Simulation summary

w-CoO(0001) with a bridging OH density of 5.7 × 10¹⁴ cm⁻² (Co native oxide model), reaction O-H* + Ru(tmm)(CO)3 → O-Ru(CO)3(tmm·H)* (Ru(tmm)(CO)3 = tricarbonyl(trimethylenemethane)ruthenium) at a full inhibitor layer of 3-hexyne (bound by hexyne + H* → C6H11*; 2.8 per nm²), less one molecule per cell,, cell footprint 1.40 nm²
functional: r²SCAN+rVV10
remark: not checked against measurements
transition-state energy (relative to the separated reactants): 0.61 eV
activation barrier (from the adsorbed state): 1.31 eV
shift of the transition-state energy by the inhibitor (inhibited less uninhibited surface, each at its best site): 0.41 eV
reaction energy (from the separated reactants to the adsorbed products): 0.11 eV

bare (110) face of tungsten, MoF6 adsorbed on a full inhibitor layer of aniline (bound by aniline → C6H6N* + ½ H2; 2.7 per nm²), less one molecule per cell,, supercell area 1.48 nm², p_gas = 10 Pa
functional: transition-state theory on r²SCAN+rVV10
remark: not checked against measurements; with estimated vibrations
log10 of the equilibrium fractional coverage by the intact molecule, ignoring reactions (400 °C): 0.0

methylated amorphous SiO2 (a model of SiOCH), with 2.8 Si-CH3 and 1.4 OH per nm², tris(tert-butoxy)(hydroxy)silane adsorbed on a full inhibitor layer of (dimethylamino)trimethylsilane (bound by SiMe3(NMe2) + H* → SiC3H9* + C2H7N; 0.7 per nm²), 1.45 nm² cell
functional: rev-vdW-DF2//r²SCAN+rVV10
remark: not checked against measurements; one patch of a glass that a learned potential made; the slab may have a lower form
molecular adsorption energy (negative if bound): -0.87 eV

Si0.5Ge0.5(100) with Si-OH and Ge-H on every dimer, zigzagging between the two sides of the row, reaction Ge-H* + MoCl5 → Ge-MoCl4* + HCl at a full inhibitor layer of (dimethylamino)trimethylsilane (bound by SiMe3(NMe2) + H* → SiC3H9* + C2H7N; 3.3 per nm²), cell footprint 1.22 nm²
functional: HSE06-D3(BJ)//r²SCAN+rVV10
remark: not checked against measurements; an electron may have moved between the precursor and the surface; from a constrained structure, not a true saddle; its electronic state is in doubt; one random arrangement of the alloy
activation barrier (from the adsorbed state): 3.72 eV

bare Cu(110), HfCl4 adsorbed on a full inhibitor layer of aniline (bound by aniline → C6H6N* + ½ H2; 3.7 per nm²), less one molecule per cell,, 1.08 nm² cell, gas at 10 Pa
functional: transition-state theory on optB88-vdW//r²SCAN+rVV10
remark: not checked against measurements; with estimated vibrations
log10 of the equilibrium fractional coverage by the intact molecule, ignoring reactions (250 °C): 0.0

bare Ru(0001), reaction C6H18NSi2* → CH2* + C5H16NSi2* at a full inhibitor layer of hexamethyldisilazane (bound by SiMe3(NHSiMe3) → Si2C6H18N* + ½ H2; 1.9 per nm²), 1.57 nm² cell
functional: transition-state theory on optB88-vdW//r²SCAN+rVV10
remark: r2SCAN+rVV10 missed its lab check on layers' densities and losses; the products may lie far above their lowest places; with estimated vibrations
log10 of the reverse rate constant in s⁻¹ (250 °C): 8.3

Si(100)-(2×1), with one H on each dimer atom, carrying the product of Si-H* + Ru(tmm)(CO)3 → Si-Ru(CO)3(tmm·H)*, reaction Ru(CO)3(tmm·H)* + H2 → Ru(CO)2(tmm·H)(H2)* + CO, supercell area 1.18 nm², p_gas = 10 Pa
functional: transition-state theory on optB88-vdW//r²SCAN+rVV10
remark: not checked against measurements; from a constrained structure, not a true saddle; the precursor's own reaction is doubtful; with estimated vibrations
log10 of the rate constant of the reaction from the adsorbed state in s⁻¹ (250 °C): -2.2

disordered RuO2 layer on Ru(0001), with 3.8 OH per nm² (a model of ruthenium's native oxide), reaction Ru(EtCp)2 → C14H17Ru* + H* (by C-H scission; Ru(EtCp)2 = bis(ethylcyclopentadienyl)ruthenium) at a full inhibitor layer of acetic acid (bound by AcOH + OH* → C2H3O2* + H2O; 3.8 per nm²), 1.57 nm² cell
functional: r²SCAN+rVV10
remark: an unconfirmed saddle; one patch of a glass that a learned potential made
reacting H-O distance at the transition state: 1.04 Å
reacting C-H distance at the transition state: 1.73 Å
reacting C-Ru distance at the transition state: 4.74 Å

bare (111) face of rhodium, reaction [C4H9S]* + Hf(NMe2)4 → NMe2* + [C4H9S]Hf(NMe2)3 (Hf(NMe2)4 = tetrakis(dimethylamido)hafnium) at a full inhibitor layer of butanethiol (bound by BuSH → C4H9S* + ½ H2; 7.0 per nm²), less one molecule per cell,, supercell area 0.99 nm², p_gas = 10 Pa
functional: transition-state theory on optB88-vdW//r²SCAN+rVV10
remark: not checked against measurements; a surface atom is drawn up, over an unknown barrier; an inhibitor lifts off the surface, over an unknown barrier; from a constrained structure, not a true saddle; its electronic state is in doubt; r2SCAN+rVV10's magnetism here may be an artefact; the final products' energy is unknown; the reference layer relaxed to a lower form; with estimated vibrations
log10 of the net rate per site in s⁻¹, ignoring competing reactions (150 °C): -37.8
log10 of the net rate per site in s⁻¹, ignoring competing reactions (250 °C): -31.9
log10 of the net rate per site in s⁻¹, ignoring competing reactions (350 °C): -27.8

a-Si3N4 with 4.3 NH2/nm² and 4.3 NH/nm², reaction N-H* + MoCp2H2 → N-MoH(C5H5)2* + H2 (MoCp2H2 = bis(cyclopentadienyl)dihydridomolybdenum) at a full inhibitor layer of acetic acid (bound by AcOH + NH2* → C2H3O2* + NH3; 4.3 per nm²), less one molecule per cell,, supercell area 1.16 nm², p_gas = 10 Pa
functional: transition-state theory on ωB97M-V//r²SCAN+rVV10
remark: not checked against measurements; a structure isn't fully relaxed; from a constrained structure, not a true saddle; its edge-sharing tetrahedra may be unusually reactive; one patch of a glass that a learned potential made; the slab has a lower form; with estimated vibrations
log10 of the net rate per site in s⁻¹, ignoring competing reactions (150 °C): -32.7
log10 of the net rate per site in s⁻¹, ignoring competing reactions (250 °C): -26.8
log10 of the net rate per site in s⁻¹, ignoring competing reactions (350 °C): -22.7

amorphous Al2O3 surface with an OH density of 7.2 nm⁻², reaction MoCl5 → MoCl4* + Cl* at a full inhibitor layer of benzoic acid (bound by PhCOOH + OH* → C7H5O2* + H2O; 4.5 per nm²), less one molecule per cell,, supercell area 1.11 nm², p_gas = 10 Pa
functional: transition-state theory on r²SCAN+rVV10
remark: not checked against measurements; a product has no bond to the surface, and might desorb; a surface atom is drawn up, over an unknown barrier; from a constrained structure, not a true saddle; one patch of a glass that a learned potential made; the product can fall back, so it assumes a further step that takes 1 s; the slab has a lower form; with estimated vibrations
log10 of the net rate per site in s⁻¹, ignoring competing reactions (250 °C): -8.2
log10 of the net rate per site in s⁻¹, ignoring competing reactions (400 °C): -7.1
log10 of the net rate per site in s⁻¹, ignoring competing reactions (550 °C): -8.0

bare (0001) face of cobalt, reaction Ru(tmm)(CO)3 → C7H5O3Ru* + H* (by C-H scission; Ru(tmm)(CO)3 = tricarbonyl(trimethylenemethane)ruthenium) at a full inhibitor layer of butylphosphonic acid (bound by BuPO3H2 → PC4H10O3* + ½ H2; 5.4 per nm²), supercell area 1.47 nm², p_gas = 10 Pa
functional: transition-state theory on rev-vdW-DF2//r²SCAN+rVV10
remark: not checked against measurements; from a constrained structure, not a true saddle; the final products' energy is unknown; the inhibitors move aside, over an unknown barrier; with estimated vibrations
log10 of the net rate per site in s⁻¹, ignoring competing reactions (150 °C): -93.0
log10 of the net rate per site in s⁻¹, ignoring competing reactions (250 °C): -75.5
log10 of the net rate per site in s⁻¹, ignoring competing reactions (350 °C): -63.6